First-principles data

| compound | case | theory | remark | energy of the unreacted molecule adjacent to the bond vs. the isolated molecule and guest-free glass [eV] |
|---|---|---|---|---|
| B/P co-doped amorphous silica (3 B and 2 P per 14 Si, Si$_{28}$B$_6$P$_4$O$_{75}$ supercell) | reaction B-O + HBr → B-Br + H-O of one molecule with one B-O bond, at one 1.35 Å bond picked for a low product, with the attacked B bonded to 3 O, and the leaving O to 1 B and 1 Si at an angle of 134° to the bond | PBE0-D3(BJ) on r²SCAN+rVV10 geometries | not checked against measurements; the glass is a bond-switching model | 0.15 |